Calculated properties

When triclinic C34H30N4S2 [P-1, #2] is calculated with HSE, the computed direct band gap is 1.29 eV and the computed fundamental gap including spin–orbit effects is 0.81 eV.